Simulation summary

NaSiO(OH)3 (#163) by r²SCAN+rVV10 → shear modulus 23 GPa, Young's modulus 60 GPa
Zr2Cu2Zn15 (#166), (11-20) surface by r²SCAN → workfunction 4.3 eV